DFT results

r2SCAN+rVV10 predicts that perovskite-phase SrTiO3 with Ba occupying 4 of the Sr sites in 8 formula units (one quasi-random cell, (001) film at -3% biaxial strain, space group P42mc, pseudocubic axes a ≤ b) (remark: not checked against measurements; for one orientation of the dopants) has an a of 3.832 Å, a b-axis length of 3.832 Å, a lattice parameter c of 4.152 Å, a formula unit volume V_fu of 60.96 Å³ and a mean metal–anion–metal bridging angle between octahedra of 169.7 degrees. HSE06 hybrid DFT predicts that a Si vacancy near the interface of SiO2 on 4H-SiC(11-20) (in 4H-SiC, 6.8 Å from interface 2, site coordinated by 4 C) (remark: one site in one model) has a total spin magnetisation in charge state -4 of 0.00 Bohr magnetons and a shortest C···C separation across the vacancy, charge state -4 of 3.37 Å. scalar-relativistic MP2 predicts that the F–Te pair (neutral atoms, isolated) (lowest-energy state found, with respect to the isolated atoms) (remark: not checked against measurements) has a pair interaction energy at an interatomic distance of 0.2 Å of 8552.5 eV, a pair interaction energy at an interatomic distance of 0.25 Å of 5265.5 eV, a pair interaction energy at an interatomic distance of 0.3 Å of 3471.2 eV, a pair interaction energy at an interatomic distance of 0.35 Å of 2420.0 eV, a pair interaction energy at an interatomic distance of 0.4 Å of 1739.0 eV and a pair interaction energy at an interatomic distance of 0.45 Å of 1262.1 eV. LDA on r2SCAN+rVV10 geometries gives a substrate-free alpha-Al2O3 film (R-3c corundum) with (0001) orientation and 8 layers of cations (reference cell for hkl: 4.8 × 4.8 × 13.0 Å, adsorbate loading per face: 1 H2O per 20 Å²) (remark: not checked against measurements; sensitive to the arrangement of H) an absolute value of the vacuum-level discontinuity across the film of 0.01 eV. PBEsol + transition-state theory with r2SCAN vibrations gives V_AlV_Y in YAl2 [Fd-3m, cubic] (remark: the same calculation in r2SCAN missed its lab check on diffusion in compounds) a log10 of the defect diffusion coefficient in cm²/s at 300 °C of -9.5. PBE0-D3(BJ) predicts that gaseous Ru(C5Me5)2 has an electric dipole moment of 0.00 D, an energy of the highest-lying occupied molecular orbital of -5.50 eV, a calculated HOMO-LUMO separation of 5.24 eV, an E_ZPVE of 1171.5 kJ mol⁻¹, a standard molar entropy at 298 K of 662 J/(mol K) and a harmonic vibrational frequency of the most intense IR band of 3034 1/cm. scalar-relativistic r2SCAN gives the B–Br pair (neutral atoms, isolated) (lowest electronic state found, unrestricted calculation) a mean-square total spin ⟨S²⟩ at a distance of 0.4 Å of 2.00, a mean-square total spin ⟨S²⟩ at a distance of 0.45 Å of 2.00, a mean-square total spin ⟨S²⟩ at a distance of 0.5 Å of 2.00, a mean-square total spin ⟨S²⟩ at a distance of 0.6 Å of 2.00, a mean-square total spin ⟨S²⟩ at a distance of 0.7 Å of 2.01 and a mean-square total spin ⟨S²⟩ at a distance of 0.8 Å of 0.00. r2SCAN meta-GGA predicts that substitutional N at the O site in a-InGaZnO with In:Ga:Zn = 10:1:1 (charge -1, as a nitride ion, with N bonded to Ga at 1.88 Å, Ga at 1.89 Å, Zn at 1.91 Å, Ga at 2.06 Å) (remark: a learned potential made the glass) has a harmonic frequency of the defect's highest localized mode with the host clamped of 745 1/cm and a Bader partial charge on that nitrogen of -1.60 e. transition-state theory on optB88-vdW//r2SCAN+rVV10 (no better than guessing on published processes) gives the initial uptake of Hf(NO3)4 after the inhibitor aniline (100 Pa; a layer with a one-molecule gap in each cell wherever it stays) on bare Cu(111) versus amorphous SiO2 with 4.1 OH per nm² (precursor at 10 Pa) (remark: r2SCAN+rVV10 missed its lab check on sticking probabilities; first steps on ideal surfaces, not a film's selectivity; one patch of a glass that a learned potential made; the limits are for a further step that takes 1 s or no time; the slab has a lower form; this approach missed its lab check on selectivity; uptake on Cu(111) is rough) a lower limit of log10 of the uptake-rate ratio Cu(111)/SiO2 at 150 °C of 0.0 and an upper limit of log10 of the uptake rate on Cu(111) over that on SiO2 at 150 °C of 1.5. LAK on r2SCAN geometries predicts that an O atom (bonded to 1 In and 2 Ga; 2.97 Å from the defect) at interstitial H (charge +1; as a hydroxyl; nearest metals Ga at 2.4 Å, Ga at 2.7 Å, In at 2.8 Å, Ga at 3.1 Å and Ga at 3.4 Å) in amorphous InGaZnO_x (In/Ga/Zn molar ratio 3/2/1) (remark: such values missed their lab check; a learned potential made the glass) has an electric quadrupole coupling constant C_Q of the O-17 nucleus of 5.58 MHz. r2SCAN-D4//ωB97X-D3(BJ) predicts that the gas-phase reaction WCl5 + SiH3OSiOSiH3 → W(SiCl(OSiH3)2)Cl4 (second reactant: a molecular model of a twofold Si, which is a silylene; surface modeled: silica) (remark: not checked against measurements; the new group bends back onto the metal, which a surface may not allow; strong spin-orbit coupling is left out; the bond is only partly broken in the product) has a Δ_rH(298 K) of -187.9 kJ mol⁻¹. ωB97X-D3(BJ) gives gaseous Si(iPr)F2⁻ (singlet, anion of: difluoro(isopropyl)silicon) a zero-point vibrational energy of 2.661 eV. r2SCAN meta-GGA gives substitutional F at the O site in a-InGaZnO with In:Ga:Zn = 2:3:1 (charge -1, as a fluoride ion, with two electrons trapped near it, with F bonded to Ga at 2.07 Å, In at 2.12 Å) (remark: a learned potential made the glass; the ion has left its site, so it's more like an interstitial near a neutral vacancy) a harmonic frequency of the defect's highest localized mode with the host clamped of 389 1/cm and a Bader partial charge on that fluorine of -0.80 e. DD-RSH-CAM gives the point defect Ru_As in α-As2Te3 [C2/m, monoclinic] (4i site, CN = 6 (Te), mean d = 2.87 Å) a r_min(Ru–Te), charge state q = 0 of 2.63 Å, an off-center displacement of Ru (charge state 0) of 0.15 Å, a r_min(Ru–Te), charge state q = -1 of 2.61 Å and an off-center displacement of Ru (charge state -1) of 0.13 Å. ωB97X-D3(BJ) gives gaseous GaMe2(SiH3) (name: dimethyl(silyl)gallium) a zero-point vibrational energy of 2.605 eV. RPA@PBEsol//r2SCAN+rVV10 predicts that SiCl4 adsorbed on bare hexagonal La2O3(0001) (undissociated, 0.83 molecules/nm²) (remark: not checked against measurements; at best metastable, as a reacted form is lower in r2SCAN+rVV10) has an adsorbate binding energy E_b (more negative = stronger binding) of -1.51 eV.